m-ZrO2, nearest-neighbor Ge(Zr)–Ga(Zr) pair, charge 0, spin 1/2, about C1 symmetry, nucleus: Zr with 7 O at 2.04 to 2.37 Å, 4.83 Å from the atom with the most spin by DD-PBE0 on HSE06 geometries (remark: a lower, rearranged state exists; the isotropic part lacks core polarization) => axial hyperfine parameter b of ⁹¹Zr (defined by A∥ = a + 2b) -0.21 MHz
ordered Hf0.5Zr0.5O2 (Pc), nearest-neighbor La(Hf)–F(O) pair, polar orthorhombic phase, Hf and Zr in alternate (001) planes, charge -1, spin 1/2, on the O site with 1 Hf and 2 Zr at a mean 2.11 Å, about C1 symmetry, nucleus: Zr with 6 O at 2.10 to 2.40 Å and 1 F at 2.16 Å, with the most spin by r²SCAN on HSE06 geometries (remark: hardly checked against measurements for such a metal; the orbital term is left out, and may be large; the isotropic part lacks core polarization; in a test radical the isotropic part was over 25% off the all-electron value) => axial hyperfine parameter b of ⁹¹Zr (defined by A∥ = a + 2b) -11.5 MHz